Calculated properties

formula, symmetry, case, functional, remark, result
La2Pt2PAsO2, P4mm, -, r²SCAN, -, electronic density of states near the Fermi level (within about 0.4 eV) 0.373 states/eV per atom
Ir3Mn, P6_3/mmc, -, SCAN+rVV10, not the ground state, electronic density of states near the Fermi level (within about 0.4 eV) 0.907 states/eV per atom; spin polarisation near the Fermi level 54.84 %; maximum site-projected spin moment 2.838 μB
PtCo2Fe9, P4/mmm, "neutral vacant cobalt site (VCo), 24-atom cell", r²SCAN, -, electronic density of states near the Fermi level (within about 0.4 eV) 0.506 states/eV per atom; spin polarisation near the Fermi level -48.34 %; total spin magnetic moment of the cell 56.58 μB; maximum site-projected spin moment 3.070 μB
SrAl12, C2/m, "Ge substituting for Al (site 3 of 3), 1 in 24", HSE, -, electronic density of states near the Fermi level (within about 0.4 eV) 0.365 states/eV per atom
ZnZr2N, R-3m, -, r2SCAN+rVV10, -, electronic density of states near the Fermi level (within about 0.4 eV) 0.436 states/eV per atom
Ir4Ni, I4/m, -, r²SCAN, -, electronic density of states near the Fermi level (within about 0.4 eV) 1.147 states/eV per atom
HgYb, Pm-3m, "neutral vacant ytterbium site (VYb), 32-atom cell", optPBE-vdW, doubtful, electronic density of states near the Fermi level (within about 0.4 eV) 0.575 states/eV per atom
alpha-Sr2VO4, I4/mmm, "Mg substituting for V, 1 in 5", GGA-PBEsol, -, electronic density of states near the Fermi level (within about 0.4 eV) 0.298 states/eV per atom; spin polarisation near the Fermi level 31.43 %; total spin magnetic moment of the cell 1.197 μB; maximum site-projected spin moment 0.231 μB
MoTaS2Se2, P3m1, -, r²SCAN, -, electronic density of states near the Fermi level (within about 0.4 eV) 0.339 states/eV per atom
TaIr, Pmma, "Nb substituting for Ta (site 2 of 2), 4.17% Nb", GGA-PBEsol, -, electronic density of states near the Fermi level (within about 0.4 eV) 0.755 states/eV per atom
MoTa4Nb, P-1, -, WC, -, electronic density of states near the Fermi level (within about 0.4 eV) 1.062 states/eV per atom
Cu2Pd9Mg, P4/mmm, "zinc on the copper site (ZnCu), 1 in 8", GGA-PBEsol, -, electronic density of states near the Fermi level (within about 0.4 eV) 0.878 states/eV per atom